Computed values

Co2Mn3O8 in Pmn21 | r2SCAN+U | magnetic moment 0.23 μB/atom
As2HLiO8Ti in Pc, monoclinic | r2SCAN+U | magnetic moment 0.00 μB/atom
Gd7Ti8O26 in P1 | r2SCAN+U (remark: the magnetic order is undecided) | magnetic moment 0.20 μB/atom
Ce3N6Ta2 in I4/mmm, tetragonal | DFT (r2SCAN) (remark: the magnetic order is undecided) | magnetic moment 0.28 μB/atom
Mg5Pd2 in P6_3/mmc, hexagonal | DFT (r2SCAN) | magnetic moment 0.00 μB/atom
rocksalt STb | DFT (r2SCAN) (remark: 4f moments left out) | magnetic moment 0.00 μB/atom
NiS3Y4 in R-3m, rhombohedral | DFT (r2SCAN) (remark: the magnetic order is undecided) | magnetic moment 0.05 μB/atom
ordered Cd0.8Zn0.2Te in I-4, tetragonal | DFT (r2SCAN) | magnetic moment 0.00 μB/atom
Y2Ge2O7 in P21/c | DFT (r2SCAN) | magnetic moment 0.00 μB/atom
GeSSb in P-1, triclinic | r2SCAN+rVV10 | magnetic moment 0.00 μB/atom
SiTe2 in C2/c, monoclinic | r2SCAN+rVV10 | magnetic moment 0.00 μB/atom
O12RuTm6 in R-3, rhombohedral | DFT (r2SCAN) (remark: 4f moments left out; the magnetic order is undecided) | magnetic moment 0.11 μB/atom
SrBi4S7 in Cm | r2SCAN+rVV10 | magnetic moment 0.00 μB/atom
HfLaO6Sb in P312, trigonal | hybrid DFT (HSE06) | magnetic moment 0.00 μB/atom
Ru7W in P-6m2, hexagonal | DFT (r2SCAN) | magnetic moment 0.00 μB/atom
GeTe4Ti in Cmc2_1, orthorhombic | HSE06+D3 | magnetic moment 0.00 μB/atom
Fe2La2Te5 in Cmc2_1, orthorhombic | DFT (r2SCAN) | magnetic moment 0.00 μB/atom
MnSiY in P4/nmm, tetragonal | DFT (r2SCAN) | magnetic moment 0.00 μB/atom
CuMn2O6 in P-31m, trigonal | DFT (r2SCAN) | magnetic moment 0.33 μB/atom
Pd2OCl2 in I41/amd | hybrid DFT (HSE06) | magnetic moment 0.00 μB/atom
Ba3Nb2O9Zn in P-3m1, trigonal | r2SCANh | magnetic moment 0.00 μB/atom
O3SZn4 in I-42m, tetragonal | DFT (r2SCAN) | magnetic moment 0.00 μB/atom
Ca2InN4Sb in Pmn2_1, orthorhombic | DFT (r2SCAN) | magnetic moment 0.00 μB/atom
S2Sn in Fdd2, orthorhombic | HSE06+D3 | magnetic moment 0.00 μB/atom